Simulation summary

formula  symmetry  functional  result
silver indium disulfide  R-3m  r2SCAN+rVV10  heat of formation -0.5 eV/atom
O3 Sn1 Tl2  Pnma  r2SCAN+rVV10  calculated bandgap energy 1.6 eV